Simulation summary

Formula	Space group	System	observed	Functional	Remark	Result
Sc5GeS4	I4/m	-	-	DFT-r2SCAN	-	electronic density of states near the Fermi level (within about 0.2 eV) 0.437 states/eV per atom
AuCoF6	P-1	-	-	r2SCAN+rVV10	-	harmonic mean of the directional hole effective masses 2.833 mₑ; maximum spin magnetic moment on a single atom 3.031 μ_B
Ir<sub>2</sub>PbGe	Pmc2<sub>1</sub>	-	-	r2SCAN-L	doubtful: it includes the strain energy of another functional's geometry	IrGe–IrPb mixing energy (Pnma endmembers as reference) 123.5 meV per atom
Hf<sub>3</sub>Si<sub>2</sub>	P4/mbm	-	-	MS2	doubtful: it includes the strain energy of another functional's geometry	formation energy -0.74 eV atom⁻¹
NbMo<sub>3</sub>As<sub>6</sub>	Cm	neutral Nb-on-Mo antisite defect (next to 6 As, 3 Mo and 2 Nb), 30-atom supercell	-	DFT-r2SCAN	-	electronic density of states near the Fermi level (within about 0.4 eV) 0.402 states/eV per atom
MoO<sub>3</sub>	Pnna	N atom occupying an O lattice site (next to 2 Mo), 1 out of 24	-	TASK	-	total spin magnetic moment of the cell 0.988 μ_B; maximum spin magnetic moment on a single atom 0.639 μ_B
Mg<sub>2</sub>Y<sub>3</sub>In	P4/mmm	-	-	DFT-r2SCAN	-	volume per atom 27.2 A^3/atom
LaYAl<sub>2</sub>	P4/mmm	-	-	DFT (LDA)	-	computed E<sub>g</sub> 0.00 eV
BaPd<sub>2</sub>Al<sub>5</sub>	Immm	neutral interstitial H, 32-atom supercell	-	DFT-r2SCAN	-	maximum displacement of a host atom from its unrelaxed position 0.301 angstrom
TiNiGe2	P4/nmm	-	-	DFT-PBEsol	-	frequency of the lowest Γ-point optical mode (negative values denote imaginary frequencies) 95.54 1/cm
PtTiNb<sub>2</sub>S<sub>8</sub>	P3m1	W atom occupying a Nb lattice site (site 2 of 2), 1 out of 8	-	PET-MAD-S 1.6 (machine-learned potential)	doubtful: it includes the strain energy of another functional's geometry	substitution energy 1.78 eV
ordered GaSe<sub>0.375</sub>S<sub>0.625</sub>	Cm	-	-	BLYP+D3(BJ)	doubtful: it includes the strain energy of another functional's geometry	GaSe–GaS mixing energy (P-6m2 endmembers as reference) 6.879 meV per atom
RaCd2P2	P-3m1	(11-20) surface, 11.0 Å film	-	r2SCAN+SOC	-	EA 3.06 eV
YRhH<sub>6</sub>	R-3m	La atom occupying an Y lattice site, 1 out of 8	-	r2SCAN+D3(BJ)	-	substitution energy -0.49 eV
CrVO4-type InPO<sub>4</sub>	Cmcm	Ge atom occupying an In lattice site, 1 out of 6	-	DFT-r2SCAN	-	a 5.331 angstrom; b lattice parameter 8.005 angstrom; unit-cell parameter c 6.776 angstrom; mean distance between the dopant and its 6 nearest neighbours 2.112 angstrom; change in average atomic volume -0.899 %
Pd<sub>5</sub>AgSi	P4/mmm	Cd atom occupying an Ag lattice site, 1 out of 4	-	r2SCAN+SOC	doubtful: it includes the strain energy of another functional's geometry	substitution energy -1.00 eV
L12 PdCu<sub>3</sub>	Pm-3m	Nb atom occupying a Cu lattice site, 1 out of 24	-	HSE12s	-	electronic density of states near the Fermi level (within about 0.4 eV) 0.207 states/eV per atom
PtSSe	Cm	-	-	HISS+SOC	-	computed E<sub>g</sub> 0.83 eV
SrAuSi	P-6m2	Sn atom occupying a Si lattice site, 1 out of 8	-	r2SCAN+SOC	doubtful	substitution energy -0.03 eV
BaBi<sub>3</sub>	Pm-3m	(311) face, 7.6 Å thick layer	-	HSE12s	-	work function Φ 3.57 eV
URuB<sub>4</sub>	Cmmm	(010) face, 9.3 Å thick layer	-	PET-MAD-S 1.6 (machine-learned potential)	-	E<sub>surf</sub> 2.88 J/m2
Pd<sub>4</sub>Al	P2<sub>1</sub>3	(001) face, 6.6 Å thick layer	-	HISS	-	electronic density of states near the Fermi level (within about 0.2 eV) 0.261 states/eV per atom
GeP	R3m	-	GeP (C2/m): formation enthalpy = -21 kJ/mol (298.15 K)	PBEsol+D3	doubtful: it includes the strain energy of another functional's geometry	formation energy 0.01 eV atom⁻¹
K₂RbI₃ (11-20)	P-3m1	12.6-Å-thick slab	-	HSE03	-	computed lowest direct band-gap energy E<sub>dir</sub> 4.138 eV